{"compound": "Hf2PdGe2(100) surface", "space_group": "P4/mbm, #127", "system": "film thickness 6.5 Å", "method": "mBEEF", "workfunction [eV]": 3.8}
{"compound": "TaSnS4", "space_group": "P21/m, #11", "system": "isolated sheet, layer count 1", "method": "r2SCAN+rVV10", "workfunction [eV]": 5.7}
{"compound": "Co2PtNi2", "system": "(001)-oriented slab, thickness ≈ 8 Å, indexed as {110} in the underlying tetragonal cell, Pd substituted for the outermost Co", "method": "HISS", "remark": "doubtful", "workfunction [eV]": 4.2}
{"compound": "SrSn2Ge2", "space_group": "P-3m1", "system": "(10-11) surface, 10.6 Å film", "method": "r2SCAN+rVV10", "workfunction [eV]": 4.0}